DFT results

Sc3TaCo4 (P4/mmm), +2% biaxial strain in the (001) plane by r2SCAN -> length of lattice vector a 3.135 angstrom, unit cell dimension c 12.30 angstrom, density 7.576 g cm⁻³, mean nearest-neighbor separation 2.653 angstrom, shortest Ta–neighbor distance in the first coordination shell 2.596 angstrom, distance from tantalum to the furthest atom in its first coordination sphere 2.596 angstrom
Cu2AlInO4 (R-3m) by r2SCAN -> electron effective mass 0.68 mₑ
Li3SbSSe3 (R3m) by PBEsol (remark: doubtful) -> mh* (harmonic average over directions) 1.603 mₑ
Mn4SnC2As (P-6m2) by PET-OMat-S (machine-learned potential) (remark: not the ground state) -> GH 61.01 GPa, aggregate Young's modulus Y (VRH) 163.8 GPa, stiffness matrix element C11 283.7 GPa, stiffness matrix element C12 142.3 GPa, stiffness matrix element C13 117.9 GPa, stiffness matrix element C33 243.3 GPa